Calculated properties

| Formula | Space group | System | Theory | Remark | Result |
|---|---|---|---|---|---|
| BaTi2AlO6 | Cm | neutral H interstitial, 30-atom cell | HSE | doubtful: the run may have ended in a false, metastable or unconverged electronic or spin state | calculated E_LUMO − E_HOMO 0.000 eV; largest on-site spin moment 0.656 μB |
| CdSbTe2Cl | C2/m | - | GGA-PBEsol | - | formation energy per atom -0.40 eV per atom |
| Hf4ZrTiN6 | P3 | neutral Zr-on-Hf antisite (Zr(Hf)) (site 2 of 2), supercell size: 36 atoms, reference: pure elements | PET-MAD-S 1.6 (machine-learned potential) | - | formation enthalpy -0.12 eV |
| samarium oxysulfide | P-3m1 | (10-11) surface plane, 8.9 Å thick film | GGA-PBEsol | - | electron work function 2.26 eV |
| CaIrP | - | film with its surfaces parallel to the (100) planes, ≈8-Å-thick layer, indices in the ordered crystal's lattice basis | HISS | - | DOS within ~0.2 eV of E_F 0.368 states/eV per atom |
| BaCoNiP2 | - | film with its surfaces parallel to the (100) planes, ≈8-Å-thick layer | HSE | - | electron work function 3.62 eV |
| strontium hydride iodide | - | S-for-I substitution (S(I)) in a sheet, 1 in every 8 substituted | HISS | - | calculated widest band gap in the vicinity of the Fermi level 3.077 eV; calculated E_LUMO − E_HOMO 2.306 eV; cell spin magnetic moment 1 μB; largest on-site spin moment 0.787 μB |
| SrZnInGa2 | C2 | - | SOGGA11 | - | DOS within ~0.4 eV of E_F 0.298 states/eV per atom |
| Sc3Te4 | Cmmm | - | HISS | - | DOS within ~0.4 eV of E_F 0.300 states/eV per atom |
| Fr2MoOCl5 | I4mm | (100) surface plane, 10.9 Å thick film | r²SCAN+D3(BJ)-ATM | doubtful: it includes the strain energy of another functional's geometry | surface energy σ 0.16 J/m2 |
| Zr2WGe2 | P4/mbm | Ta substituting for Zr, 1 in 12 | HSE | doubtful: it includes the strain energy of another functional's geometry | substitution energy E_sub 1.22 eV |
| Ba2SrMg | P4/mmm | (110) surface plane, 12.2 Å thick film | HSE | doubtful: it includes the strain energy of another functional's geometry | surface energy σ 0.36 J/m2 |
| Rb2LiIrH6 | P-3m1 | (11-20) surface plane, 11.8 Å thick film | DFT-LDA | - | ionization energy 4.13 eV |
| CdHg3ZnSe5 | Imm2 | - | Stillinger-Weber (force field) | without LO-TO splitting | highest optical phonon frequency at Γ 301 cm⁻¹ |
| IrPt8 | I4/mmm | (001) surface plane, 5.8 Å thick film | r²SCAN | - | surface energy σ 2.11 J/m2 |
| Y7Ga3N2 | P2/m | Si-for-Ga substitution (Si(Ga)) (12-fold site), 1 in every 6 substituted | GGA-PBEsol | - | DOS within ~0.4 eV of E_F 0.475 states/eV per atom |